PBEsol ΔSCF on r2SCAN+rVV10 geometries run on amorphous SiO2 with 4.1 OH per nm², Sb atom (in C2H5OSb; bonded to O, and to 2 O of the surface) of the adsorbed product of the step O-H* + O-Sb(OEt)2* → (O)2Sb(OEt)* + EtOH (earlier: Sb(OEt)3 binds at O-H and loses OEt as EtOH), coverage 0.69 per nm² (remark: not checked against measurements; one small patch, and a learned potential made the glass; the surface is metastable, as it has a lower form; the product may have lower forms; less sure, as electrons probably drifted into a level that the hole pulls down) finished: core-level Sb 3d5/2 binding-energy shift (relative to Sb bonded to 3 O in gaseous Sb(OEt)3) = 0.47 eV